At the r²SCAN level, tetragonal Zn3Pt4V (space group P4/mmm) (remark: metallic, and in good metals electrons carry most of the heat) shows a K/μ of 2.43, a longitudinal wave speed cL of 4.55 km/s, a speed of sound (transverse waves) of 2.35 km/s, a mean acoustic wave velocity of 2.63 km/s, a Debye temperature of 323 K and a κ_min of 0.88 W/m-K.
According to r2SCAN+rVV10, C8H20I4N4Zn (space group P-1) has an energy above hull (E_hull) of 150 meV per atom, an atomization energy per atom of 3.88 eV/atom, a D_calc of 2.80 g/cc and a heat of formation with spin-orbit effects included of -0.225 eV/atom.
According to HSE, C12H14CuN4O4 (space group P21) has a highest Cu on-site moment magnitude within atom-centered spheres of 0.72 μB.
At the r2SCAN+rVV10 level, Au2InTe4 (space group I41/amd) shows a density of states at the Fermi energy including spin-orbit interaction of 0.36 per eV per atom.
At the r2SCAN+rVV10 level, monoclinic CuSe2Cl (space group P21/c) shows a hole band mass in a direction inclined at 4° to [100] of 0.99 m0, a hole effective mass along b of 1.4 m0 and a hole mass 4° off the ab-plane normal of 15 m0.
At the r²SCAN level, tetragonal Au5Ba2Ge2 (space group P4/mmm) shows a Ge 4p orbital occupancy per atom of 3.4 and a band center ε_4p − EF of occupied Ge states of -3.58 eV.
At the r2SCAN+SOC level, tetragonal Ga2GeSe (space group I-42d) shows a spin-orbit split-off energy of 0.27 eV, a spin splitting ΔEVB of 0.00 meV, an α (VB spin splitting) of 0.09 eV Å, a spin splitting ΔCB of 0.00 meV and a spin-splitting coefficient αCB of 0.08 eV Å.
According to r²SCAN, monoclinic Ca2CN2Cl2 (space group C2/m) has a hole band mass in a direction inclined at 4° to [100] of 0.95 m0, a hole effective mass along b of 4.0 m0 and a hole mass 4° off the ab-plane normal of 18 m0.
According to r2SCAN+rVV10, TlBiCdCl6 (space group P-31c) has a mean Bader charge on thallium atoms of 0.79 e, a mean Bader charge on bismuth atoms of 1.76 e, a mean Bader charge on cadmium atoms of 1.23 e and a mean Bader charge on chlorine atoms of -0.63 e.
According to r2SCAN+SOC, orthorhombic ZnSr3O4 (space group Cmmm) has a r2SCAN band gap with spin-orbit coupling of 2.52 eV.
At the r2SCAN+U+rVV10 level, Ti3SIBr6 (space group P3m1) shows a magnitude of the Ti spin magnetic moment with spin-orbit coupling of 0.85 μB and a total spin moment M_spin with spin–orbit coupling (SOC) of 3.00 μB per formula unit.
According to r2SCAN shifted to the HSE06 gap, Ba3(VO)2(PO4)4 (space group P-1) has a photon energy at which the direct absorption coefficient reaches 1 μm⁻¹ of 3.28 eV, a calculated absorption onset relative to the band gap of 0.06 eV, a photon energy at which the direct absorption coefficient reaches 10 μm⁻¹ of 3.72 eV, a direct absorption coefficient at 589 nm of 0.00 per μm and an ideal solar conversion efficiency of a 0.5 micron thick PV cell without phonon-assisted absorption of 2.3 %.
According to r2SCAN+SOC, monoclinic RbCsSiSe3 (space group C2/m) has a spin splitting ΔEVB of 0.00 meV, an α (VB spin splitting) of 0.00 eV Å, a spin splitting ΔCB of 0.00 meV and a spin-splitting coefficient αCB of 0.00 eV Å.
According to r2SCAN+rVV10, trigonal IrNaRb2Cl6 (space group P-3m1) has a me* of 1.40 m0.
At the r2SCAN+U+rVV10 level, RbZnCrCl6 (space group P312) shows a formation energy per atom of -1.6 eV/atom.
At the r2SCAN+SOC level, orthorhombic SnInCuSe4 (space group Imma) shows a r2SCAN band gap with spin-orbit coupling of 0.15 eV. When SnInCuSe4 (tetragonal) is measured, the band gap is 0.71 eV.
According to r²SCAN, CaNb4O8 (space group Cm) has a Ca 3d PDOS at EF (states/eV/Ca atom) of 0.049, a Nb 4d PDOS at EF (states/eV/Nb atom) of 0.56 and an O 2p PDOS at EF (states/eV/O atom) of 0.054.
According to r2SCAN+rVV10, orthorhombic Bi2AlBa (space group Cmcm) has an average imaginary part of the interband relative permittivity (800–2500 nm) of 13.
According to r2SCAN+rVV10, triclinic C14H8AgN3O3 (space group P-1) has an atomic volume of 11 A^3/atom.
According to r2SCAN+rVV10, orthorhombic Mg3K2SiAs4 (space group C222) has a K 3p orbital occupancy per atom of 6.0, a band center ε_3p − E_VBM of occupied K states of -14.39 eV, a Si 3p orbital occupancy per atom of 2.6, an As 4s orbital occupancy per atom of 1.8, a band center ε_4s − E_VBM of occupied As states of -10.02 eV and an As 4p orbital occupancy per atom of 4.5.
At the r²SCAN level, langasite-type Ga5La3GeO14 shows a mean Bader charge on lanthanum atoms of 2.24 e, a mean Bader charge on gallium atoms of 1.92 e, a mean Bader charge on germanium atoms of 2.53 e and a mean Bader charge on oxygen atoms of -1.35 e.
At the r2SCAN shifted to the HSE06 gap level, orthorhombic Pb3Li14K2O14 (space group Immm) shows a real part of the refractive index for E ∥ a at 589 nm of 1.91, a refractive index nb at 589 nm of 1.87 and a nc(589 nm) of 1.87.
According to r2SCAN+rVV10, monoclinic Y6Sb5Te (space group C2/m) has a Vzz(Te) of -0.42 ×10²¹ V/m² and an EFG asymmetry parameter η at the Te site of 0.70.
At the r²SCAN level, tetragonal ZnNi5S (space group P4/mmm) shows a dNN(Ni–S) of 2.21 Å and a dNN(Ni–Zn) of 2.51 Å.
At the r²SCAN level, hexagonal FeTi6Sb2 (space group P-62m) shows a mean Bader charge on titanium atoms of 1.00 e, a mean Bader charge on iron atoms of -2.38 e and a mean Bader charge on antimony atoms of -1.81 e.
At the r²SCAN level, monoclinic MgCuF5 (space group C2/c) shows an atomic volume of 12 A^3/atom.
At the r²SCAN level, cubic Ni4HfSc (space group F-43m) (remark: metallic, and in good metals electrons carry most of the heat) shows a K/μ of 2.04, a longitudinal wave speed cL of 5.54 km/s, a speed of sound (transverse waves) of 3.02 km/s, a mean acoustic wave velocity of 3.37 km/s, a Debye temperature of 422 K and a κ_min of 1.1 W/m-K.
At the r²SCAN level, Ag5In (space group Cmmm) shows an atomic volume of 18 A^3/atom.
At the r2SCAN+rVV10 level, the 119Sn Mössbauer spectrum of Au2Sn2Sb (space group Cc) shows a site-averaged isomer shift δIS (CaSnO3 or SnO2 reference) of 2.37 mm/s.
According to r2SCAN+rVV10, wurtzite CdS (space group P63mc) has a Cd 4d orbital occupancy per atom of 10, a band center ε_4d − E_VBM of occupied Cd states of -7.55 eV, a S 3p orbital occupancy per atom of 5.2 and a band center ε_3p − E_VBM of occupied S states of -2.01 eV.
According to r²SCAN, tetragonal GaAu7Ba2 (space group P-4m2) has a mean atoms-in-molecules (AIM) basin volume for Ba of 26.2 Å^3, a mean atoms-in-molecules (AIM) basin volume for Au of 24.6 Å^3 and a mean atoms-in-molecules (AIM) basin volume for Ga of 18.5 Å^3.
According to r2SCAN+U, monoclinic LiMn2P2O8 (space group P21) has a calculated smallest direct gap of 0.31 eV.